DFT results

Calculations on Ti3Ta2NbMo3Al3 [Cmm2, no. 35] with GGA-PBEsol yield a bulk elastic modulus of 168 GPa.
Calculations on BaSr3S4 [P4/mmm] with r²SCAN yield a bulk elastic modulus of 50 GPa.